| Compound | Method | Remark | Result |
|---|---|---|---|
| a-Si0.69P0.21Al0.1O2.055 | r²SCAN | a learned potential made the glass | zero-frequency dielectric constant 4.27 |
| a-Si0.5La0.25Ti0.25O1.875 | r²SCAN | a learned potential made the glass | zero-frequency dielectric constant 12.2 |
| a-B0.42Si0.33Y0.25O1.665 | r2SCAN+rVV10 | a learned potential made the glass | dens. 3.102 g cm⁻³; tensile modulus 69.5 GPa; average cation CN 4.26; mean bond distance 1.819 Å; formation energy per atom (E_form) -3.03 eV/atom |
| a-Ge24Se76 | r2SCAN with HSE06's shift | a learned potential made the glass; this method failed a lab check: Tauc gap, between like materials | calculated Tauc gap energy ET 1.88 eV |
| amorphous Ti50Ta25Zr25 oxide | r2SCAN+rVV10 | a learned potential made the glass | dens. 5.424 g cm⁻³; tensile modulus 115 GPa; average cation CN 5.94; mean bond distance 2.010 Å; formation energy per atom (E_form) -3.30 eV/atom |
| a-As5S75Si20 | HSE | a learned potential made the glass | calculated bandgap energy with band tails omitted 3.54 eV |
| a-Bi0.7Pb0.15Ti0.09Zr0.06O1.5 | r2SCAN+rVV10 | a learned potential made the glass | dens. 7.861 g cm⁻³; tensile modulus 42.3 GPa; average cation CN 5.02; mean bond distance 2.246 Å; formation energy per atom (E_form) -1.66 eV/atom |
| a-B0.65Zn0.27Al0.08O1.365 | r2SCAN+rVV10 | a learned potential made the glass | dens. 3.116 g cm⁻³; tensile modulus 63.2 GPa; average cation CN 3.62; mean bond distance 1.636 Å; formation energy per atom (E_form) -2.36 eV/atom |
| amorphous Si59La21Ti15Zr5 oxide | r2SCAN+rVV10 | a learned potential made the glass | dens. 3.709 g cm⁻³; tensile modulus 72.4 GPa; average cation CN 4.96; mean bond distance 1.974 Å; formation energy per atom (E_form) -3.22 eV/atom |
| a-Ge35Sb9Se31Te25 | r2SCAN with HSE06's shift | a learned potential made the glass; this method failed a lab check: Tauc gap, between like materials | calculated Tauc gap energy ET 0.734 eV |
| a-Hf0.91Al0.09O1.955 | r2SCAN with HSE06's shift | a learned potential made the glass | calculated Tauc gap energy ET 5.53 eV; index of refraction at 633 nm 2.049 |
| a-Y0.36Si0.35Al0.29OxNy (N/(N+O) = 0.2) | a learned potential | - | dens. 3.770 g cm⁻³; atom density 78.00 atoms/nm³; average cation coordination 5.004 |